Within r²SCAN, BiZn$_{2}$IrO$_{8}$ (space group Cmmm) is found to have a total magnetic moment per atom of 0.00 Bohr magnetons per atom.
BeAlSiO$_{4}$(OH) (space group P2$_{1}$/c) was studied in r²SCAN, where its bulk modulus B$_{0}$ equals 158 GPa. In experiments on it, the bulk modulus is 159 GPa (euclase, single crystal, isothermal, pressure derivative assumed 4, static compression).
C$_{12}$H$_{16}$K$_{2}$MgN$_{12}$O$_{16}$ (space group C2/m) was studied in r2SCAN+rVV10 shifted to the HSE06 gap, where its refractive index n for 589 nm light polarised normal to (001) equals 1.47, its index of refraction for b-polarized light (589 nm) equals 1.78 and its refractive index along the a axis at 589 nm equals 1.81.
FeNi2Pt3 (space group Cmmm) was studied in r²SCAN, where its total magnetic moment per atom equals 1.04 Bohr magnetons per atom.
Within r2SCAN+rVV10, Sn$_{3}$Se$_{3}$S (space group Cmcm) is found to have a formation enthalpy of -0.37 eV per atom.
Within r²SCAN, MgIr$_{3}$ (space group Cmmm) is found to have an ε$_{2}$^inter(3 eV) of 11 and an ε$_{2}$^inter(5 eV) of 6.9.
Within r²SCAN, FrRb$_{5}$Zn$_{2}$O$_{5}$ (space group Cm) is found to have a conduction-band density-of-states effective mass of 0.37 m0, a CB effective density of states at room temperature of 5.7e+18 per cm³, an E$_{CB2}$ − E$_{CB1}$ of 1.82 eV, an effective mass of a hole (m*$_{h}$) of 13 m0, a density-of-states mass m$_{d}$* for holes of 14 m0 and an effective valence band density of states (300 K) of 1.4e+21 per cm³.
Within r²SCAN, KNa(O$_{2}$)$_{3}$ (space group P$\bar{1}$) is found to have an elastic constant C$_{11}$ of 30.8 GPa, an elastic constant C$_{12}$ of 27.0 GPa, an elastic constant C$_{13}$ of 12.6 GPa, an elastic constant C$_{22}$ of 36.2 GPa, an elastic constant C$_{23}$ of 13.4 GPa and an elastic constant C$_{33}$ of 57.2 GPa.